Simulation summary

Crystal & Case & Method & Remark & Intrinsic coercive field from max. dE/dP along the path, forward switching [MV/cm] & Intrinsic coercive field from the maximum slope of the switching path, backward [MV/cm] \\
\hline
(Mg, Ta)-codoped w-GaN with Mg on 16.7% and Ta on 8.33% of cation sites & stress-free, single Ga$_{36}$Mg$_{8}$Ta$_{4}$N$_{48}$ special quasirandom structure, collective polarization reversal through the hexagonal-BN-like intermediate & DFT (LDA) & the same calculation in r2SCAN+rVV10 missed its lab check; real films switch at far lower fields & 31.3 & 29.6 \\